Calculated properties

We ran PET-OMAD-S+D3(BJ) (machine-learned potential) on Al2PSb [R3m] (-4.5% biaxial strain in the (10-10) plane) and found that its mean lattice thermal conductivity at 300 K is 17.78 W/(m K), its lattice thermal conductivity across the c axis at 300 K is 19.28 W/(m K), its lattice thermal conductivity along the c axis at 300 K is 14.78 W/(m K) and its mean lattice thermal conductivity at 300 K with a single isotope of each element is 17.90 W/(m K).

When ordered Mg0.75Zn0.25O [P4/nmm] ((001) biaxial strain, ε = -1.5%) is calculated with PET-OMAD-S (machine-learned potential), the mean lattice thermal conductivity at 300 K is 17.45 W/(m K), the lattice thermal conductivity across the c axis at 300 K is 19.76 W/(m K), the lattice thermal conductivity along the c axis at 300 K is 12.84 W/(m K) and the mean lattice thermal conductivity at 300 K with a single isotope of each element is 18.26 W/(m K).

As measured, InBi (P4/nmm) has a thermal conductivity of 0.011 W/(cm K). We ran DFT-PBEsol on indium monobismuthide (InBi) [F-43m] and found that its mean lattice thermal conductivity at 300 K is 5.803 W/(m K) and its mean lattice thermal conductivity at 300 K with a single isotope of each element is 5.805 W/(m K).

We ran DFT-PBEsol on magnesium carbodiimide (MgCN2) [R-3m] and found that its mean lattice thermal conductivity at 300 K is 24.13 W/(m K), its lattice thermal conductivity across the c axis at 300 K is 22.75 W/(m K), its lattice thermal conductivity along the c axis at 300 K is 26.90 W/(m K) and its mean lattice thermal conductivity at 300 K with a single isotope of each element is 24.88 W/(m K).